Simulation summary

a-InGaZnO4 at a low density of 5.24 g/cm³, O atom (of a hydroxyl; neighbours In at 2.07 Å (which has 6 O), In at 2.11 Å (6 O); H at 0.977 Å; 0.98 Å from the defect) at an O vacancy holding two H (charge +2; as one H on metal and a hydroxyl; the missing O was bonded to 2 Ga and 2 Zn; nearest metals Ga at 1.8 Å, Ga at 1.9 Å, Zn at 2.6 Å, Zn at 3.4 Å and Zn at 3.6 Å) | HSE06 on r2SCAN geometries (remark: such values missed their lab check; a learned potential made the glass; includes a lasting rearrangement of the glass; the sign means little, as η is near 1) | electric quadrupole coupling constant C_Q of the O-17 nucleus 6.70 MHz | quadrupolar asymmetry 0.92